Calculations on SnGe4Si [Imm2] (at 3 GPa) with DFT (r2SCAN) yield a lowest zone-center optical phonon frequency (negative if imaginary) of 61.85 1/cm.
Calculations on Sr2AlNbO6 [Fm-3m] (-0.8% uniaxial strain along [110]) with DFT-PBEsol yield a lowest zone-center optical phonon frequency (negative if imaginary) of -58.73 1/cm, an orientationally averaged electronic relative permittivity εr,∞ of 4.640 and a directionally averaged long-wavelength refractive index of 2.154.
Calculations on GeBiTe3 [R-3] (+4.5% strain applied along the [1-100] axis) with PET-OMat-S+D3(BJ) (machine-learned potential) yield a lowest zone-center optical phonon frequency (negative if imaginary) of 27.07 1/cm.
With PET-OMAD-S (machine-learned potential), we obtain for GaInCuKTe4 [I-4] a lowest zone-center optical phonon frequency (negative if imaginary) of 12.79 1/cm.
With hybrid DFT (HSE06), we obtain for VTi2C2 [R-3m] a lowest zone-center optical phonon frequency (negative if imaginary) of 147.4 1/cm.
Calculations on Pt2SSe [P-4m2] (-2% uniaxial strain along [110]) with hybrid DFT (HSE06) yield a lowest zone-center optical phonon frequency (negative if imaginary) of 102.9 1/cm.
Calculations on TaW3Mo4 [Pmmm] (-1.5% biaxial strain in the (100) plane) with hybrid DFT (HSE06) yield a lowest zone-center optical phonon frequency (negative if imaginary) of 105.0 1/cm.
With DFT (LDA), we obtain for D03 GaFe3 [Fm-3m] a lowest zone-center optical phonon frequency (negative if imaginary) of 212.1 1/cm.
With DFT-PBEsol, we obtain for PbSiO4 [P2221] a lowest zone-center optical phonon frequency (negative if imaginary) of -63.25 1/cm.
Calculations on Ca2Sc2O5 [P4/mmm] with DFT (r2SCAN) yield a lowest zone-center optical phonon frequency (negative if imaginary) of -133.7 1/cm, an orientationally averaged electronic relative permittivity εr,∞ of 4.002, a directionally averaged long-wavelength refractive index of 2.001 and a birefringence (ne − no) of -0.051.
Calculations on WNb4 [I4/m] with DFT (r2SCAN) yield a lowest zone-center optical phonon frequency (negative if imaginary) of 145.3 1/cm.
With PBE0, we obtain for CaRb2F4 [I4/mmm] a lowest zone-center optical phonon frequency (negative if imaginary) of 47.61 1/cm.
With DFT-PBEsol, we obtain for WGe [P2_13] (-3% strain applied along the [111] axis) a lowest zone-center optical phonon frequency (negative if imaginary) of 89.51 1/cm.
Calculations on hcp Hf with hybrid DFT (HSE06) yield a lowest zone-center optical phonon frequency (negative if imaginary) of 57.33 1/cm.
With PET-OMAD-S (machine-learned potential), we obtain for Ga5As4Sb [R3m] (at 1.5 GPa) a lowest zone-center optical phonon frequency (negative if imaginary) of 37.58 1/cm.
With PET-MAD-S 1.6 (machine-learned potential), we obtain for InAlAsBi [P222_1] (lattice fixed to that of InAlAsSb) a lowest zone-center optical phonon frequency (negative if imaginary) of 31.56 1/cm.
With HISS, we obtain for Sr7CaN4 [R3m] a lowest zone-center optical phonon frequency (negative if imaginary) of 91.99 1/cm.
Calculations on MgHg2Se2Te [Cmc21] with DFT-PBEsol yield a lowest zone-center optical phonon frequency (negative if imaginary) of 12.07 1/cm, an average κL at 300 K of 0.660 W/m-K and an orientation-averaged phonon thermal conductivity at 300 K for isotopically pure material of 0.666 W/m-K.
With DFT (r2SCAN), we obtain for ordered In0.75Ga0.25Bi [I-42m] a lowest zone-center optical phonon frequency (negative if imaginary) of 25.58 1/cm.
Calculations on PtMo2HfS8 [C2/m] with DFT-PBEsol yield a lowest zone-center optical phonon frequency (negative if imaginary) of -49.36 1/cm.
With N12, we obtain for Nb2Mo3 [I4/mmm] a lowest zone-center optical phonon frequency (negative if imaginary) of 100.2 1/cm.
Calculations on LiYS2 [I41/amd] with HSEsol+SOC yield a lowest zone-center optical phonon frequency (negative if imaginary) of 109.4 1/cm.
With DFT-PBEsol, we obtain for SrMg2Y [Fm-3m] a lowest zone-center optical phonon frequency (negative if imaginary) of 117.8 1/cm and a conduction-electron mean free path at 300 K of 3.979 nm.
With DFT (r2SCAN), we obtain for GaFeSi [F-43m] (lattice fixed to that of FeGaGe) (remark: doubtful: the cells may be in different spin or electronic states, so their differences needn't come from the stated change) a lowest zone-center optical phonon frequency (negative if imaginary) of 215.6 1/cm.